Within r2SCAN meta-GGA, the (100) surface plane of barium gold zinc silicide (BaAuZn2Si) (#107) (t_film = 4.4 Å) (remark: doubtful) is found to have an electronic density of states near the Fermi level (within about 0.2 eV) of 0.457 states/eV per atom.
Within PBEsol+DMFT, the neutral tungsten vacancy (site 2 of 2) in W-Rh-Co compound W2Rh3Co3 (#187) (24-site supercell) is found to have a largest local d moment surviving at long times in the paramagnet of 0.624 Bohr magnetons and a largest equal-time local magnetic moment of any d shell of 1.592 Bohr magnetons.
Within HSE06@PBE, the (100) surface plane of orthorhombic NaBF4 (t_film = 3.4 Å) is found to have a calculated minimum direct band gap of 9.764 eV.
Within DFT-LDA, germanium substituting for arsenic in Sc3AsS2 (#12) (1 in every 5 substituted) is found to have an electronic density of states near the Fermi level (within about 0.4 eV) of 0.445 states/eV per atom.
The neutral zinc vacancy (5-fold site) in Ba-Mg-Zn-Ga compound Ba2MgZn3Ga4 (#115) (30-site supercell) was studied in r2SCAN meta-GGA, where its average outward movement of the atoms coordinating the defect site equals 0.073 Å and its maximum displacement of a host atom from its unrelaxed position equals 0.560 Å.
The (110) surface plane of Ta-W-Ru compound Ta5WRu4 (#123) (t_film = 4.5 Å) was studied in PBEsol+DMFT, where its largest local d moment surviving at long times in the paramagnet equals 0.071 Bohr magnetons, its largest equal-time local magnetic moment of any d shell equals 1.518 Bohr magnetons and its quasiparticle mass renormalization equals 1.041.
barium gold zinc germanide (Ba2Au4ZnGe3) (#115) was studied in HSE06 hybrid DFT, where its elastic stiffness c33 equals 102.3 GPa, its elastic stiffness c44 equals 37.05 GPa and its Poisson's ratio (Voigt–Reuss–Hill average) equals 0.307.
the Zr-V-Ru compound Zr5VRu4 (#123) was studied in DFT (PBEsol) (remark: not the ground state; doubtful), where its frequency of the lowest Γ-point optical mode (negative values denote imaginary frequencies) equals 54.22 1/cm.
The neutral magnesium vacancy (next to 2 Ga and 10 Mg) in Mg-Cr-Ga compound Mg14CrGa (#187) (32-site supercell) was studied in r2SCAN+rVV10, where its electronic density of states near the Fermi level (within about 0.4 eV) equals 0.371 states/eV per atom, its spin polarization P close to the Fermi level equals -4.96 % and its maximum spin magnetic moment on a single atom equals 4.209 Bohr magnetons.
Ti2V2CN3 (#166) was studied in r2SCAN meta-GGA, where its electronic density of states near the Fermi level (within about 0.2 eV) equals 0.552 states/eV per atom.
A neutral tungsten antisite on the rhodium site in W-Ir-Rh compound WIr2Rh (#38) (32-site supercell) was studied in r2SCAN meta-GGA, where its electronic density of states near the Fermi level (within about 0.4 eV) equals 0.556 states/eV per atom.
Tantalum substituting for vanadium in Ti2V2GeSi (#99) (1 in every 8 substituted) was studied in r2SCAN+SOC, where its substitution energy E_sub equals 0.46 eV.
Within MACE-MPA-0 (machine-learned potential), LaAgOSe (#129) is found to have a ΔEf of -2.09 eV atom⁻¹.
A neutral Ga-on-In antisite (site 3 of 4) in In4GaAl2N7 (Cm) (28-atom cell, from the pure elements) was studied in DFT-LDA (remark: doubtful: it includes the strain energy of another functional's geometry), where its formation enthalpy equals -1.01 eV.
Within r2SCAN meta-GGA, the (010) surface plane of Mg2GeSiO6 (#14) (t_film = 10.1 Å) is found to have a specific surface energy of 1.54 J m-2.
The neutral nitrogen vacancy (2-fold site) in In4Al2N3P3 (#8) (36-atom host supercell, chemical potentials taken from the elemental phases) was studied in r2SCAN meta-GGA, where its formation enthalpy equals 2.49 eV.